First-principles data

With r2SCAN, we obtain for Ni2InGe (Pmmn) a volume per atom of 15.3 Å³ per atom.
With AMSET without the carriers' screening of phonons (r2SCAN's bands fitted to HSE06's, with spin-orbit coupling), we obtain for ZnAlAsS (R3m) a fraction of electron scattering due to polar phonons in the pure crystal at 600 K of 97 %, an n-type power factor anisotropy at 600 K (AMSET, best-axis peak over worst-axis value at the same doping) of 1.1, an n-type PF_max at 600 K (AMSET, best axis) of 7.2 μW/(cm K²), an electron conductivity σn at 600 K (10¹⁹ electrons/cm³, AMSET) of 131 S/cm and an electron mobility at n = 10¹⁹ cm⁻³ and 600 K (AMSET) of 82 cm² V⁻¹ s⁻¹.
Calculations on Rb2CuSb (Cmcm) with r2SCAN yield a crystal density of 4.07 g/cc, an energy above the lowest-energy combination of other phases of 17 meV/atom and an E_coh of 2.37 eV per atom.
With r2SCAN, we obtain for TaNbO5 (Pnma) a crystal density of 4.70 g/cc, an energy above the lowest-energy combination of other phases of 89 meV/atom and an E_coh of 6.99 eV per atom.
With HSE06, we obtain for KAuSe (Cmcm) a calculated energy band gap of 2.74 eV.
Calculations on cubic Lu2Ge2O7 with r2SCAN+U yield a bulk modulus K of 226 GPa.
Calculations on the (017) surface of Cu6Ag (Immm) with r2SCAN yield a vacuum work function of 4.77 eV.
With r2SCAN, we obtain for the (131) TaVB3 surface (Cmcm) a vacuum work function of 4.45 eV.
With r2SCAN, we obtain for the (001) surface of Sr2PtAs2 (C2/m) a specific surface energy of 0.54 J/m².
With r2SCAN+rVV10, we obtain for Er2NiIn2Sn4 (Cmmm) a crystal density of 8.72 g/cc, an energy above the lowest-energy combination of other phases of 19 meV/atom and a total density of states (TDOS) at EF of 0.40 per eV per atom.
Calculations on Y2ZrO5 (Pnma) with r2SCAN yield an enthalpy of formation of -3.82 eV per atom.
With Boltzmann equation in r2SCAN+U, we obtain for Fe2WO6 (P4_2/mnm) (temperature: 300) (remark: without scattering by spins) an average κ_lat (r2SCAN+U, 300 K) of 7.40 W/(m K), a smallest principal value of the lattice thermal conductivity tensor at room temperature from the Boltzmann transport equation with r²SCAN+U of 6.82 W/(m K) and a lattice thermal conductivity anisotropy κ_max/κ_min at room temperature (r2SCAN+U, BTE) of 1.12.
Calculations on MgCd2ZnTe4 (I-42m) with r2SCAN yield an enthalpy of formation of -0.68 eV per atom.
With r2SCAN, we obtain for Y3AlO6 (Cmc2_1) a calculated energy band gap of 5.10 eV.
With r2SCAN, we obtain for the (150) YMg4Pd surface (Cmcm) a specific surface energy of 0.90 J/m².
With r2SCAN, we obtain for Mo3B2 (P4/mbm) a ħω_p (r²SCAN) of 5.80 eV, an electrical resistivity of a square nanowire 8 nm wide at room temperature (r2SCAN) of 29.3 μΩ-cm, a phonon-limited resistivity at 77 K from the Ziman formula (r2SCAN) of 2.14 μΩ-cm, a r2SCAN Drude scattering time τ at room temperature of 6.7 fs, a phonon-limited (1/ρ)(dρ/dT) at room temperature from r2SCAN of 0.406 % per K and a maximum-to-minimum directional resistivity ratio from the r²SCAN functional of 1.46.
Calculations on Sc4SeS5 (C2/m) with r2SCAN+rVV10 yield a highest principal lattice thermal conductivity (LTC) at room temperature from an r2SCAN phonon BTE calculation of 8.92 W/(m K).
With r2SCAN, we obtain for Ta4C2N (R-3m) a bulk modulus K of 295 GPa.
Calculations on the (151) Mg2Pd3Au surface (Cmmm) with r2SCAN yield a vacuum work function of 4.31 eV.
With r2SCAN, we obtain for Fe13Co2 (C2/m) a crystal density of 8.07 g/cc, an energy above the lowest-energy combination of other phases of 7 meV/atom, an E_coh of 4.74 eV per atom and a total density of states (TDOS) at EF of 0.67 per eV per atom.
Calculations on AgMgGaSe3 (Cm) with r2SCAN+rVV10 yield a maximum acousto-optical figure of merit n⁶p²/(ρv³) for longitudinal sound waves of 27.60 10⁻¹⁵ s³/kg, a maximum Brillouin figure of merit n⁷p²/(ρv) of 108 10⁻⁹ m² s/kg, a pressure coefficient of the mean refractive index of -3.37 10⁻³ per GPa and a maximum stress-optic constant C of 52.51 per TPa.
Calculations on kesterite Ag2ZnSnTe4 (wavelength: 840, thickness: 500, diameter: 5, bias: 0, gap: HSE06, bands: semilocal, electron mobility: 2000, hole mobility: 100) with a photodiode's simulation (drift-diffusion from r2SCAN+rVV10 and HSE06, with an input set by hand) (remark: with an input set by hand) yield a photodetector bandwidth of 53.33 GHz, a photodiode quantum efficiency (QE) at 840 nm of 97 %, a bandwidth-efficiency product (BEP) of 51.94 GHz and a saturation photocurrent density of 4567.5 A/cm².
Calculations on CsTlCaO3 (Cmcm) with r2SCAN yield a crystal density of 5.52 g/cc, an energy above the lowest-energy combination of other phases of 73 meV/atom and an E_coh of 3.95 eV per atom.
With r2SCAN, we obtain for ScRuSi (Pnma) an electrical resistivity of a square nanowire 8 nm wide at room temperature (r2SCAN) of 52.2 μΩ-cm.